First-principles data

formula & symmetry & system & method & remark & result \\
\hline
amorphous Al2O3 with 7.2 OH per nm² & - & intact adsorbed TiCl4, coverage 0.90 per nm² & r2SCAN on r2SCAN+rVV10 geometries & one small patch, and a learned potential made the glass; the surface is metastable, as it has a lower form & adsorption-induced vacuum level shift ΔE_vac (relative to the surface without adsorbate) 0.71 eV \\
gaseous SnMe(NMe2)2 & - & name: bis(dimethylamido)(methyl)tin & ωB97M-V//ωB97X-D3(BJ) & not checked against measurements & adiabatic ionisation potential (AIP) 6.06 eV; vertical electron affinity 1.29 eV; EA_adiab 2.00 eV; anion vertical electron detachment energy (VEDE) 2.58 eV \\
monoclinic HfO2 & P21/c & Y on Hf's site, net spin 1 μB at charge 0 and 0 μB at charge -1 & HISS & the same atoms are lower as another defect; such values missed their lab check & effective vibrational quantum ħΩ at charge 0 along the generalized coordinate Q between charge states 0 and -1 26 meV; Franck–Condon relaxation energy in charge state -1 after a vertical transition from charge state 0 1.47 eV; S (q = -1, from the q = 0 geometry) 46; effective vibrational quantum ħΩ at charge -1 along the generalized coordinate Q between charge states 0 and -1 28 meV; emission FWHM at 0 K for electron capture in charge state 0 0.55 eV \\
Pt(111)/amorphous Al2O3/Pt(111) MIM structure & - & heterointerface 1 & HSE06 & one small model of the interface; run without spin; this method failed its lab check on electron barriers & hole barrier Φ_h (E_F to oxide VBM) 2.36 eV \\
second intermediate in the aqueous cleavage of the Si-Ge bond of Si(GeH3)(OH)2-GeH3 (a cluster model of SiGe) by F⁻ with NH4⁺ & - & 3 further explicit waters, etchant at 1 mol/L, its parts already together, associative path; at this point: with the bond broken and a new group on the center & ωB97M-V/SMD//B3LYP-D4 & - & q_IAO(central Si) 1.60 e; intrinsic atomic orbital (IAO) charge of the departing germanium -0.38 e; Si-F WBO (newly formed bond) 0.60 \\
the gas-phase dissociation Nb(O)H3 → NbH3 + O & - & - & CCSD(T)//ωB97X-D3(BJ) & not checked against measurements; some of this molecule's thresholds have a large triples correction; a structure keeps a stray imaginary mode & bond dissociation energy (BDE) at 0 K 8.18 eV \\
dissociative attachment process e + RuI2(CO)4 → I + RuI(CO)4⁻ in the gas phase & - & - & B2GP-PLYP-D3(BJ)//ωB97X-D3(BJ) & not checked against measurements & thermodynamic energy threshold E_thr at 0 K -0.84 eV \\
Li2Ca & Fd-3m & r2SCAN structure & PBEsol & - & ρ₀λ product (constant mean free path approximation) 11.2 ×10⁻¹⁶ Ω m² \\
a-SiO2 slab with 4.1 surface OH per nm² & - & (cyclopentadienyl)tris(dimethylamido)hafnium adsorbed on a full inhibitor layer of trimethoxy(propyl)silane (bound by Si(nPr)(OMe)3 + H* → SiC5H13O2* + CH4O; 2.8 per nm²), less one molecule per cell,, at a gas pressure of 10 Pa, in a 1.45 nm² simulation cell & transition-state theory on rev-vdW-DF2//r2SCAN+rVV10 & not checked against measurements; one patch of a glass that a learned potential made; the adsorbed precursor has a lower state, perhaps behind a barrier; the slab has a lower form; with estimated vibrations & log10 θ_mol,eq (fractional, non-reactive) at 250 °C -7.9 \\
acetic acid adsorbed on bare bixbyite In2O3(111) & - & coverage 0.56 per nm², reacted: split into C2H3O2 (on In) and H (on O), 1 O-H bond opened & HSE06-D3//r2SCAN+rVV10 & other products may be lower & reactive adsorption energy relative to the gas-phase molecule (negative = exothermic) -2.63 eV \\
Cu(acac)2 adsorbed on bare Cu(111) & - & non-dissociative adsorption, θ = 0.67 nm⁻² & r2SCAN+rVV10 & - & shortest Cu–Cu adsorbate–surface bond 2.50 angstrom; shortest C-Cu bond length between adsorbate and surface 2.27 angstrom; shortest O-Cu bond length between adsorbate and surface 2.22 angstrom; largest Cu-O bond length change upon adsorption 0.174 angstrom; largest adsorption-induced change in C-C bond length 0.050 angstrom; largest C-O bond length change upon adsorption -0.026 angstrom \\
aqueous conversion of [Mg(C3H2O4)(H2O)4] (octahedral, singlet, ligand bound by 2 carboxyl O) to [Mg(C3H2O4)(H2O)5] (octahedral, singlet, ligand bound by 1 carboxyl O) & - & balanced by liquid water; ligand, in any protonation state: malonate & ωB97M-V/SMD//B3LYP-D4 with no outer waters & not checked against measurements & standard Gibbs free energy change at 25 °C 22.1 kJ/mol \\
a-InGaZnO (In:Ga:Zn = 1:4:1) & - & O atom (bonded to 2 Ga and 1 Zn; 3.86 Å from the defect) at interstitial H (charge +1; as a hydroxyl; nearest metals In at 2.5 Å, In at 2.7 Å, Ga at 3.0 Å, In at 3.2 Å and In at 3.3 Å) & HSE06 on r2SCAN geometries & such values missed their lab check; a learned potential made the glass & ¹⁷O C_Q 5.25 MHz \\
InGaZnO4 with an amorphous structure & - & H atom (neighbours Zn at 1.80 Å (which has 3 O), In at 1.92 Å (5 O); nearest O at 2.60 and 2.62 Å) at an O vacancy holding one H (charge +1; as H on metal; the missing O was bonded to 1 In, 1 Ga and 2 Zn; nearest metals Zn at 2.1 Å, Ga at 2.1 Å, In at 2.1 Å, Zn at 2.3 Å and Zn at 3.3 Å) & LAK on r2SCAN geometries & such values missed their lab check, which had only other elements; a learned potential made the glass & ²H quadrupole coupling constant C_Q 0.050 MHz; EFG asymmetry parameter η 0.29 \\
gas-phase dissociation V(NEtMe)4 → V(NEtMe)3 + NEtMe & - & - & r2SCAN-D4//ωB97X-D3(BJ) & not checked against measurements & bond dissociation energy (BDE) at 0 K 2.93 eV \\
clean (100) surface of TiN & - & reaction [C2H5S]* + MoO2Cl2 → Cl* + [C2H5S]MoO2Cl at a full inhibitor layer of ethanethiol (bound by EtSH → C2H5S* + ½ H2; 5.0 per nm²), at a gas pressure of 10 Pa, in a 1.78 nm² simulation cell & transition-state theory on r2SCAN+rVV10 & not checked against measurements; an upper limit; other bonds change too; with estimated vibrations & log10 of the site-normalised net rate (s⁻¹) at 250 °C, parallel reactions not considered 4.2; log10 of the site-normalised net rate (s⁻¹) at 400 °C, parallel reactions not considered 4.1; log10 of the site-normalised net rate (s⁻¹) at 550 °C, parallel reactions not considered 4.1 \\
Si(111), with one H on each top Si atom & - & band of the antisymmetric deformation of CH3 bonded to Si (6 modes per cell) at the reacting site after the step Si-H* + SiMe3(NMe2) → Si-SiMe3* + HNMe2, 1.2 nm² cell & rev-vdW-DF2 & not checked against measurements; the product may have lower forms & per-cell infrared absorption intensity for light polarized normal to the surface 3.5 km/mol \\
gas-phase reaction Sr(allyl)2 → Sr(allyl) + allyl & - & - & PBE0-D3(BJ) & not checked against measurements & BDE at 298 K 226.1 kJ/mol; reaction entropy at 298 K and 1 bar 169 J/(mol K) \\
gaseous Ge(OEt) & - & name: ethoxogermanium & ωB97X-D3(BJ) & - & charge on the Ge atom from Hirshfeld population analysis (HPA) 0.19 e; sum of Hirshfeld atomic charges over the ethoxo ligand -0.19 e; Hirshfeld spin population on the Ge atom 0.91; Hirshfeld spin population on the ethoxy ligand 0.09 \\
gaseous GaCl3(NCMe) & - & name: (acetonitrile)trichlorogallium & binary-encounter-Bethe (BEB) theory on Hartree-Fock orbitals with an ωB97M-V threshold & not checked against measurements & total electron-impact ionization cross section at 100 eV 17.1 Å²; total electron-impact ionization cross section at 200 eV 13.7 Å²; total electron-impact ionization cross section at 500 eV 8.15 Å²; total electron-impact ionization cross section at 1000 eV 5.01 Å² \\
(Al, Ta) co-doped anatase TiO2 (1 Al_Ti + 1 Ta_Ti in 8 f.u.) & - & lowest-energy configuration found, relaxed to zero stress, space group P-42m, parent anatase axes with a ≤ b, single domain at 0 K and constant strain & PBEsol & the same calculation in r2SCAN+rVV10 missed its lab check & average static dielectric constant 39.5; static k-value in the a direction 47.2; total (electronic + ionic) dielectric constant along b 47.2; static permittivity ε_c 24.0 \\
reaction Co(CO)3(NO)(g) + 5/2 H2(g) → Co(s) + 3 CO(g) + NH3(g) + H2O(g) & - & - & optB88-vdW//rev-vdW-DF2 & this method missed its lab check, putting depositions too far uphill & E_elec(products) − E_elec(reactants) -0.34 eV; Gibbs reaction energy at 200 °C, all gases at 1 bar each -1.22 eV; Gibbs reaction energy at 300 °C, all gases at 1 bar each -1.46 eV; Gibbs reaction energy at 400 °C, all gases at 1 bar each -1.70 eV \\
4H-SiC & P63mc & Re_C, 2a site, CN = 4 (Si), d_avg = 1.89 Å & G0W0@r2SCAN + r2SCAN relaxation energies & spin-orbit coupling matters here, and is left out; less sure for a partly filled d or f shell; an unsure finite-size correction; a charge may not be stable; the host's gap may be too narrow; not converged with the cell's size; not checked against measurements & (+3/+2) charge transition level above the VBM 0.67 eV \\
F interstitial at the coincidence-site-lattice interface between RuAl(110) and Ti-terminated TiN(111) & - & one solute atom per 1.64 nm², with TiN strained 1.7% and -1.2% to fit a 13:21 surface-cell match at 11.3° rotation & RPBE & not checked against measurements; an idealized interface, with no sites tried inside the TiN & E_seg,min (bulk interstitial reference in RuAl, negative = bound) -2.81 eV \\